First-principles data

## Al₂Ga₂InAsP₄ (space group Cm)
DFT-PBE results
alloy formation enthalpy from the Cm parent compounds InGa₂Al₂As₅ and InGa₂Al₂P₅: 4.547 meV atom⁻¹
hole effective mass mh* harmonically averaged over directions: 0.230 mₑ

## In2Al2AsSb3 (space group Pm), Ge substituting for Al (site 1 of 4), 1 in 8
DFT-r2SCAN results
computed energy of the lowest unoccupied state relative to the highest occupied state: 0.000 eV